Computed values

formula  symmetry  system  method  remark  result
Ru(0001) with one hcp-bound O atom per four top-layer Ru atoms (2×2 periodicity)  -  C atom (bonded to H, O and C) of intact adsorbed MeCHO, surface coverage 0.99 nm⁻²  PBEsol ΔSCF on r2SCAN+rVV10 geometries  not checked against measurements  core-level C 1s binding-energy shift (relative to C bonded to H, O and C in gaseous MeCHO, after adding the adsorbate-free surface's work function) -3.19 eV
clean Si(001)-2×1  -  reaction PH3(g) → PH2* + H* (dissociative adsorption; PH2 goes to the Si atom and H to the Sb atom) at the two atoms of one dimer (bare Si and bare Sb), 2.36 nm² cell  r2SCAN+rVV10  not checked against measurements; the adsorbed state is at another site  adsorption energy before reaction (negative if bound) -1.23 eV
one Cu atom filling a monovacancy 3.8 Å beneath the Ir(100) surface  -  -  BEEF-vdW on rescaled rev-vdW-DF2 geometries  the same calculation in rev-vdW-DF2 missed its lab check on pure metals; the real surface reconstructs, unlike this one  substitution energy (Cu taken from solid Cu, Ir returned to solid Ir) 0.49 eV
amorphous Si3N4 with 4.3 NH2 and 4.3 NH per 100 Å² of surface  -  butanethiol adsorbed, 1.16 nm² supercell  HSE06-D3(BJ)//r2SCAN+rVV10  not checked against measurements; one patch of a glass that a learned potential made; the slab has a lower form  molecular adsorption energy (negative if bound) -0.88 eV
an isolated pair of neutral Pd and Cs atoms  -  lowest electronic state found, relative to the separate atoms  scalar-relativistic r2SCAN  not checked against measurements  interaction energy (0.35 Å apart) 9258.5 eV; interaction energy (0.4 Å apart) 6431.1 eV; interaction energy (0.45 Å apart) 4656.0 eV; interaction energy (0.5 Å apart) 3450.6 eV; interaction energy (0.6 Å apart) 1949.9 eV; interaction energy (0.7 Å apart) 1131.9 eV
reaction RhCp(CO)2* → RhCp(CO)* + CO* on Rh(111) precovered with 1.3 (Cp) per nm²  -  surface cell area 1.57 nm²  harmonic transition-state theory on r2SCAN+rVV10//rev-vdW-DF2  the same calculation in rev-vdW-DF2 missed its lab check on clean surfaces' barriers; it may split as it lands; the slab's lower magnetic state isn't used; may be too fast, as any rise to the separated fragments isn't counted  log10 of the forward rate constant in s⁻¹ (200 °C) 11.8; log10 of the forward rate constant in s⁻¹ (300 °C) 12.0; log10 of the forward rate constant in s⁻¹ (400 °C) 12.1
a-InGaZnO4  -  O atom (bonded to 1 In and 3 Ga; 2.62 Å from the defect) at an O vacancy holding two H (charge +2; as one H on metal and a hydroxyl; the missing O was bonded to 2 In, 1 Ga and 1 Zn; nearest metals In at 2.0 Å, Zn at 2.1 Å, Ga at 2.3 Å, In at 2.8 Å and Zn at 3.2 Å)  r2SCAN  such values missed their lab check; a learned potential made the glass  quadrupole coupling C_Q of ¹⁷O 2.58 MHz; field-gradient asymmetry η 0.68
gas-phase reaction [AlH2(NMe2)]2 → 2 AlH2(NMe2)  -  -  a collision-limit estimate on ωB97M(2)//PBE0-D3(BJ)  not checked against measurements  log10 of an upper bound on the high-pressure rate constant in s⁻¹ (200 °C) -5.5; log10 of an upper bound on the high-pressure rate constant in s⁻¹ (300 °C) -1.2; log10 of an upper bound on the high-pressure rate constant in s⁻¹ (400 °C) 1.8
β-gallium(III) oxide  -  S replacing O (S_O), charge +2, on the O site with 3 Ga at 1.84 to 1.94 Å, atom: Ga with 3 O at 1.80 to 1.84 Å and 1 S at 2.25 Å, 2.2 Å from the defect  PBEsol ΔSCF on r2SCAN geometries  such values missed their lab check, which had only other elements  core-level Ga 2p binding-energy shift (relative to the same site in the perfect crystal) 0.86 eV; core-level Ga 2p binding-energy shift (relative to the mean over Ga's sites in the perfect crystal) 0.93 eV
Ta at the Cu(111)/TaN(0001) coincidence interface with N-terminated WC-type TaN  -  Γ = 1/0.66 atoms/nm², 4:3 interface supercell, twisted by 30°, TaN lattice strained -0.6% and -0.6%  r2SCAN  this method missed its lab check; an idealized interface, with no sites tried inside the TaN; the two sides sheared, so it depends on the coverage; the fracture surfaces are metastable  Rice-Wang change in the work of separation per solute atom (negative if embrittling) (solute on the TaN fracture surface) -0.44 eV; change in the work of separation per area (solute on the TaN fracture surface) -0.11 J/m²
Mg adatom on Co(0001)  -  -  transition-state theory on r2SCAN+rVV10 with RPBE's prefactor  this method missed its lab check on barriers; only a scale, as the barrier is under 3 kT  rate per path of hopping in the easiest direction (25 °C) 2e+11 s⁻¹; rate per path of hopping in the easiest direction (100 °C) 3.2e+11 s⁻¹; rate per path of hopping in the easiest direction (250 °C) 5.2e+11 s⁻¹; rate per path of hopping in the easiest direction (400 °C) 6.9e+11 s⁻¹
Zr (zirconium)  P6_3/mmc  Ag interstitial migration  r2SCAN  -  magnetic moment of Ag (at the transition state) 0.0 μB; relaxation volume (at the transition state) 23.4 Å³; shortest Ag-Zr distance (at the transition state) 2.57 Å
the gas-phase reaction CH3N(CH3)CHO → CH3N(CH3)CO + H  -  -  RPBE//PBE0-D3(BJ)  not checked against measurements  reaction enthalpy at 298 K 364.3 kJ/mol
lone lithium (Li) atom on free-standing pristine graphene, lattice stretched 6% in both in-plane directions  -  -  RPBE on r2SCAN+rVV10 geometries  not checked against measurements  barrier to pass through the sheet from where it lands 5.16 eV
amorphous gallium zinc oxide with an atomic Ga:Zn ratio of 5:1  -  Ga atom (bonded to 4 O; 3.85 Å from the defect) at an O vacancy holding one H (charge +1; as H on metal; the missing O was bonded to 3 Ga; nearest metals Ga at 1.8 Å, Ga at 2.2 Å, Ga at 2.4 Å, Ga at 3.3 Å and Ga at 3.5 Å)  LAK on r2SCAN geometries  such values missed their lab check; a learned potential made the glass  quadrupole coupling C_Q of ⁷¹Ga 22.2 MHz
1T-SnS2-monolayer-supported Mo5 cluster  -  best structure from the search, no reaction with the substrate  PBEsol  the same calculation in r2SCAN+rVV10 missed its lab check; a much lower form may have been missed; a larger cell may hold a lower, longer shape; rests on an intact structure that is metastable against reacting with the surface  binding energy per atom against isolated adatoms (positive if bound) 0.16 eV; energy to detach one atom as an isolated adatom -0.64 eV; energy per atom relative to the bulk metal 1.95 eV; binding energy per atom against free atoms (positive if bound) 5.17 eV